Simulation summary

formula, symmetry, functional, result
Na3IBr2, Immm, r²SCAN+rVV10, electron effective mass along b 0.31 m_e; effective electron mass in the c direction 0.31 m_e; electron effective mass along the a axis 0.32 m_e
Fe₂RuI₈, "C2/m, monoclinic", r²SCAN+U+rVV10, effective electron mass in the c direction 1.5 m_e
RbKGeSeS2, C2/m, r²SCAN+rVV10, electron effective mass along b 0.80 m_e; electron effective mass me* at 19° to [101] 0.82 m_e; electron effective mass me* at 5° to [101̄] 2.5 m_e
Y4N2Te3, C2/m, r²SCAN+rVV10, electron effective mass along b 0.20 m_e; electron effective mass me* at 6° to [101̄] 0.63 m_e; electron effective mass at 27° from the normal to the ab plane 5.2 m_e
AsOF, "Cc, monoclinic", r²SCAN+rVV10, electron effective mass along a direction 10° from [100] 0.50 m_e; electron effective mass along b 1.1 m_e; electron effective mass at 10° from the normal to the ab plane 3.1 m_e
Na₂H₄Te₂O₇, "P1̄, triclinic", r²SCAN, electron effective mass me* at 12° to [11̄1] 1.8 m_e; electron effective mass me* at 19° to [11̄1̄] 2.6 m_e; electron effective mass me* at 21° to [110] 4.0 m_e
MgH₄C₄O₆, "C2/c, monoclinic", r²SCAN, electron effective mass me* at 8° to [101̄] 2.2 m_e; electron effective mass along b 4.4 m_e; conduction-band effective mass 21° off the bc-plane normal 11 m_e
Ba3ZnON2, P4/mmm, r²SCAN, conduction-band effective mass parallel to the ab plane 1.0 m_e; effective electron mass in the c direction 0.32 m_e
C₆H₄CdN₆O₈Pb₂, "C2/c, monoclinic", r²SCAN+rVV10, conduction-band effective mass 8° off the bc-plane normal 1.2 m_e; effective mass mn* for electrons 8° away from the c axis 5.9 m_e; electron effective mass along b 7.8 m_e
TlGdMnSe₃, "Cmcm, orthorhombic", r²SCAN+rVV10, effective electron mass in the c direction 2.7 m_e; electron effective mass along the a axis 4.5 m_e; electron effective mass along b 7.4 m_e
CsCuHgF6, Imma, r²SCAN, electron effective mass along the a axis 1.1 m_e; electron effective mass along b 29 m_e; effective electron mass in the c direction 33 m_e
C₁₃H₁₅N₃O₂, "P2₁/m, monoclinic", r²SCAN+rVV10, electron effective mass along b 2.4 m_e; electron effective mass along the a axis 5.7 m_e
Cs₂KMnF₆, "I4/mmm, tetragonal", r²SCAN+U, conduction-band effective mass parallel to the ab plane 4.0 m_e
RbZnScSe₃, "Cmcm, orthorhombic", r²SCAN+rVV10, electron effective mass along the a axis 0.44 m_e; effective electron mass in the c direction 1.5 m_e; electron effective mass along b 8.6 m_e
K₃WO(SH)S₃, "Pmn2₁, orthorhombic", r²SCAN+rVV10, electron effective mass along b 1.7 m_e; effective electron mass in the c direction 2.9 m_e; electron effective mass along the a axis 4.9 m_e
RaV2O5, Pmmn, r²SCAN+U, electron effective mass along the a axis 1.1 m_e